Calculated properties

Al2In3As4Sb (space group R3m) by HSE06 hybrid DFT -> volume per atom 27 Å³ per atom
PtCa2Se (space group P4/mmm) by PET-MAD-S 1.6+D3(BJ) (machine-learned potential) (remark: without LO-TO splitting) -> highest optical phonon frequency at Γ 210 cm^-1
Rb2NaNbO4 (space group I-42m) by HSE06 hybrid DFT -> calculated band gap 4.7 eV
ZnSe (space group R3m) by DFT (PBEsol) (remark: doubtful) -> average ε_∞ 7.306, long-wavelength refractive index n_∞ averaged over polarisation directions 2.703; vs experiment: ZnSe (F-43m): electronic permittivity 6.1 (300 K), refractive index 2.62 (average index)
InAl3P3As (space group Pmm2) by DFT (PBEsol) -> static dielectric constant κ 12
Co4AuSc (space group F-43m) by DFT-LDA -> electronic density of states near the Fermi level (within about 0.2 eV) 1.397 states/eV per atom, degree of spin polarisation around E_F -79.21 %, maximum local spin moment 1.454 Bohr magnetons
Mg6SeTe5 (space group R3), (10-10) plane strained biaxially by +3% by DFT (PBEsol) -> strain energy per atom 9.853 meV atom⁻¹, average of the two in-plane principal stresses (tension taken as positive) 1.682 GPa
BiRbFr2H3F3 (space group Fmm2) by N12 -> average electron effective mass 1.05 m_e
Mg5SSeTe3 (space group R3m) by DFT (PBEsol) -> elastic modulus C13 27.96 GPa, elastic modulus C33 68.86 GPa, elastic modulus C44 10.61 GPa, Poisson's ratio (Hill) 0.355, v_L (polycrystal) 4.090 km s⁻¹, polycrystalline transverse sound velocity 1.938 km s⁻¹
VCa5O6 (space group C2/m), +1% uniaxial deformation along [010] by MACE-MPA-0 (machine-learned potential) (remark: not the ground state) -> lowest optical-branch frequency at the BZ center (negative for an imaginary mode) 176.4 cm^-1
GeSi5 (space group Imm2), at 2 GPa by r2SCAN meta-GGA -> unit-cell parameter a 3.846 angstrom, b 11.53 angstrom, c lattice constant 5.434 angstrom, theoretical density 2.936 g/cm³, mean distance to the closest neighbouring atom 2.344 angstrom, shortest Ge–neighbor distance in the first coordination shell 2.375 angstrom
hcp Hf (space group P63/mmc), +1% biaxial strain in the (10-10) plane, other dimensions held by PET-MAD-S 1.6 (machine-learned potential) -> strain energy per atom 2.876 meV atom⁻¹, average of the two in-plane principal stresses (tension taken as positive) 2.017 GPa
Mg2AlIn3O8 (space group R-3m) by HSE06 hybrid DFT -> calculated direct gap E_g,dir 3.788 eV
Al3GaP3Sb (space group Amm2) by r2SCAN meta-GGA -> formation energy per atom -0.5 eV atom⁻¹
Pt2Ti2GeSi (space group R3m), (0001) plane strained biaxially by -2% by HSE06 hybrid DFT -> calculated band gap 1.6 eV
MoPAs (space group Cmc2_1) by HSE06 hybrid DFT (remark: without LO-TO splitting) -> highest optical phonon frequency at Γ 469 cm^-1
GaZnMgAgS4 (space group I-4) by DFT (PBEsol) (remark: doubtful: two programs disagree under PBEsol) -> birefringence Δn (n_e − n_o) -0.036
VIr (space group Pmma), on the lattice of CrIr by HSE06 hybrid DFT -> electronic density of states near the Fermi level (within about 0.2 eV) 0.845 states/eV per atom, Fermi-surface average of v_F 3.979 10⁵ m/s
InGa5As5Sb (space group P3m1) by HISS -> calculated direct gap E_g,dir 0.686 eV, hole conductivity effective mass (directional harmonic mean) 0.178 m_e
HgAg2SiSeTe3 (space group Cm) by DFT (PBEsol) -> lowest optical-branch frequency at the BZ center (negative for an imaginary mode) 20.78 cm^-1
InSc2N3 (space group Immm) by PET-OMAD-S (machine-learned potential) -> volume per atom 12 Å³ per atom
ZnTi2N (space group Cmcm) by HSE06 hybrid DFT -> formation energy per atom -1.1 eV atom⁻¹
ZnMgLi2As2 (space group P-4m2) by BLYP (remark: without LO-TO splitting) -> highest optical phonon frequency at Γ 391 cm^-1
Mg3Nb2O8 (space group C2/m), -3% uniaxial strain along [001] by r2SCAN meta-GGA -> calculated band gap 4.8 eV
half-Heusler TiPtGe (space group F-43m) by r2SCAN meta-GGA -> formation energy per atom -1.0 eV atom⁻¹
AlGaB2N4 (space group Amm2) by DFT (PBEsol) -> volume per atom 8 Å³ per atom
Pb5C2Ge3 (space group Cm) by PET-OMat-S (machine-learned potential) -> formation energy per atom 0.8 eV atom⁻¹
Bi2SeO6 (space group Ccce) by DFT (PBEsol) (remark: without LO-TO splitting) -> highest optical phonon frequency at Γ 825 cm^-1
InLiNa2Br2Cl4 (space group P1), uniaxial ε_[100] = +1.6%, ε_⊥ = 0 by DFT (PBEsol) (remark: without LO-TO splitting) -> highest optical phonon frequency at Γ 268 cm^-1
HfSeH2 (space group Pmn2_1), -2% uniaxial deformation along [100] by r²SCAN+SOC -> strain energy per atom 3.435 meV atom⁻¹, stress along the uniaxial loading direction (positive for tension) -4.682 GPa
Mo3Nb2W (space group Amm2) by PET-MAD-S 1.6 (machine-learned potential) -> Hill-averaged shear modulus G_H 72.34 GPa, polycrystalline Young's modulus (Hill) 189.1 GPa, Poisson's ratio (Hill) 0.307, v_L (polycrystal) 4.853 km s⁻¹, polycrystalline transverse sound velocity 2.561 km s⁻¹, Debye temperature from elastic constants 334.8 K
AlCo2FeC (space group P4/mmm), (100) plane strained biaxially by +1% by r2SCAN meta-GGA -> c lattice constant 3.762 angstrom, theoretical density 6.614 g/cm³, mean distance to the closest neighbouring atom 2.034 angstrom, shortest Co–neighbor distance in the first coordination shell 1.869 angstrom, d_max from Co to its first coordination shell 1.898 angstrom, out-of-plane strain ε_⊥ for the (100) orientation -0.547 %